Co11Ca2O22 (P-1, no. 2) by r2SCAN+U => bulk modulus 58 GPa
Hf3HgTe6 (R3m, no. 160) by r2SCAN+rVV10 => daylight transmittance at a film thickness of 10 nm 51 %, negative of the ratio of the real to the imaginary part of the permittivity at 633 nm 0.25, reflectance R at λ = 633 nm 52 %, variation of reflectance R with polarisation at 633 nm 32 points
ScLu2LaBa3O9 (I4mm, no. 107) by r2SCAN => atomic volume 16 Å³ per atom
Bi3LiTe2 (R-3m, no. 166) by r2SCAN+rVV10 => computed band gap 0.0 eV
Y8ZnHf7N16 (R-3m) by r2SCAN => crystal density 9.08 g/cm³, energy relative to competing phases 60 meV per atom, atomisation energy per atom 6.72 eV atom⁻¹, DOS at the Fermi level 0.18 per eV per atom
Y3ONS2 (C2/m, no. 12) by r2SCAN => E_f -2.7 eV atom⁻¹
Pt2Sc2GeTe (I-42d, no. 122) by r2SCAN => magnetic moment per atom 0.0 μB per atom
Cs2SrCdBiAs (Pmc21) by r2SCAN+rVV10 => atomic volume 36 Å³ per atom